We ran optB88-vdW on a neutral Se vacancy defect (VSe) in ordered GaTe<sub>0.25</sub>Se<sub>0.25</sub>S<sub>0.5</sub> [#156] (32-atom host supercell, chemical potentials taken from the elemental phases) (remark: doubtful: it includes the strain energy of another functional's geometry) and found that its formation enthalpy is 2.63 eV. When a neutral H interstitial in TiSi [Cmmm] (32-atom cell, Si-rich) is calculated with PBE (remark: doubtful: it includes the strain energy of another functional's geometry), the formation enthalpy is 0.79 eV. When a neutral C vacancy defect (VC) (site 2 of 4) in TaSi<sub>3</sub>C<sub>4</sub> [#156] (32-atom host supercell, chemical potentials taken from the elemental phases) is calculated with PBE, the formation enthalpy is 2.07 eV. We ran LDA on a neutral Ti vacancy defect (VTi) (site 3 of 3) in Ba<sub>2</sub>SrTi<sub>3</sub>O<sub>9</sub> [#99] (30-atom host supercell, chemical potentials taken from the elemental phases) (remark: doubtful: it includes the strain energy of another functional's geometry) and found that its formation enthalpy is 15.22 eV. When a neutral Cu-on-Al antisite (CuAl) in Ru<sub>2</sub>CoCuAl<sub>8</sub> [#123] (24-atom host supercell, chemical potentials taken from the elemental phases) is calculated with r2SCAN, the formation enthalpy is 0.70 eV. When a neutral Zn vacancy defect (VZn) in ordered ZnS<sub>0.5</sub>Se<sub>0.5</sub> [#115] (32-atom host supercell, chemical potentials taken from the elemental phases) is calculated with revTPSS (remark: doubtful: it includes the strain energy of another functional's geometry), the formation enthalpy is 3.49 eV. When a neutral Al vacancy defect (VAl) (site 2 of 3) in ordered ZnIn<sub>0.5</sub>Al<sub>1.5</sub>O<sub>4</sub> [#8] (28-atom host supercell, chemical potentials taken from the elemental phases) is calculated with r2SCAN (remark: doubtful: it includes the strain energy of another functional's geometry), the formation enthalpy is 11.89 eV. When a neutral Al-on-Y antisite (AlY) in YScAlN<sub>3</sub> [#156] (24-atom host supercell, chemical potentials taken from the elemental phases) is calculated with SevenNet-0 (machine-learned potential), the formation enthalpy is 1.28 eV. We ran PBE on a neutral H interstitial (H<sub>i</sub>) in PbMg<sub>2</sub>S<sub>3</sub>O<sub>12</sub> [#176] (36-atom host supercell, chemical potentials taken from the elemental phases) and found that its formation enthalpy is 2.56 eV. We ran PBE+D3 on a neutral O vacancy defect (VO) (site 1 of 4) in ordered Ge<sub>0.25</sub>Si<sub>0.75</sub>O<sub>2</sub> [#5] (24-atom host supercell, chemical potentials taken from the elemental phases) (remark: doubtful: it includes the strain energy of another functional's geometry) and found that its formation enthalpy is 4.87 eV. When a neutral Fe vacancy defect (VFe) in Fe<sub>2</sub>Ni<sub>3</sub> [#166] (in the nickel-rich limit, using a cell of 35 atoms) is calculated with PBE, the formation enthalpy is 1.68 eV. We ran PBE on a neutral N vacancy defect (VN) (site 1 of 2) in β-NaFeO2-type magnesium silicon nitride (32-atom host supercell, chemical potentials taken from the elemental phases) and found that its formation enthalpy is 5.26 eV. When a neutral Si vacancy defect (VSi) (site 1 of 5) in Co<sub>3</sub>Ni<sub>2</sub>Si<sub>10</sub> [#12] (45-atom host supercell, chemical potentials taken from the elemental phases) is calculated with PBEsol, the formation enthalpy is 2.64 eV. When a neutral Sb vacancy defect (VSb) in SbAs<sub>4</sub> [#12] (in the antimony-rich limit, using a cell of 30 atoms) is calculated with MACE-MPA-0 (machine-learned potential) (remark: doubtful: it relaxed to a cell whose proportions differ from the given one's by over 8%), the formation enthalpy is 0.74 eV. When a neutral Pd-on-Si antisite (PdSi) (next to 2 Ni, 2 Pd and 5 Ru) in Ru<sub>4</sub>PdNi<sub>3</sub>Si<sub>4</sub> [#6] (24-atom host supercell, chemical potentials taken from the elemental phases) is calculated with SCAN (remark: doubtful: it includes the strain energy of another functional's geometry), the formation enthalpy is 2.85 eV. We ran PBEsol on a neutral C vacancy defect (VC) in NbMoCN [#156] (36-atom host supercell, chemical potentials taken from the elemental phases) and found that its formation enthalpy is 1.00 eV. We ran r2SCAN on a neutral Sb-on-Bi antisite (SbBi) (site 1 of 3) in a sheet of Bi<sub>3</sub>SbTe<sub>6</sub> (20-atom host supercell, chemical potentials taken from the elemental phases) (remark: doubtful: it includes the strain energy of another functional's geometry) and found that its formation enthalpy is 0.39 eV. When a neutral Re vacancy defect (VRe) in ReNCl<sub>4</sub> (rhenium nitride tetrachloride) [#79] (24-atom host supercell, chemical potentials taken from the elemental phases) is calculated with MACE-MPA-0 (machine-learned potential) (remark: doubtful: it includes the strain energy of another functional's geometry), the formation enthalpy is 5.33 eV. We ran MACE-MPA-0 (machine-learned potential) on a neutral Sb vacancy defect (VSb) (next to 1 Ga and 3 In) in ordered In<sub>0.5</sub>Ga<sub>0.5</sub>P<sub>0.5</sub>Sb<sub>0.5</sub> [#160] (32-atom host supercell, chemical potentials taken from the elemental phases) and found that its formation enthalpy is 0.94 eV. We ran r2SCAN on a neutral Ru vacancy in ReRuB4 [P-6m2] (24-atom cell, from the pure elements) and found that its formation enthalpy is 4.09 eV. We ran optB88-vdW on a neutral Sb-on-Te antisite (SbTe) (3-fold site) in SnSb<sub>2</sub>S<sub>2</sub>Te<sub>2</sub> [#160] (28-atom host supercell, chemical potentials taken from the elemental phases) (remark: doubtful: it includes the strain energy of another functional's geometry) and found that its formation enthalpy is -0.02 eV. When a neutral Ge vacancy defect (VGe) in ordered Ge<sub>0.5</sub>Si<sub>0.5</sub>C [#160] (28-atom host supercell, chemical potentials taken from the elemental phases) is calculated with LDA (remark: doubtful: it includes the strain energy of another functional's geometry), the formation enthalpy is 4.80 eV. When a neutral C vacancy defect (VC) (site 6 of 8) in TiMo<sub>2</sub>SiC<sub>4</sub> [#156] (48-atom host supercell, chemical potentials taken from the elemental phases) is calculated with PET-MAD-S 1.6 (machine-learned potential), the formation enthalpy is 0.97 eV. When a neutral Zn vacancy defect (VZn) (site 1 of 4) in MgZn<sub>2</sub>O<sub>3</sub> [#1] (24-atom host supercell, chemical potentials taken from the elemental phases) is calculated with PBE, the formation enthalpy is 5.47 eV.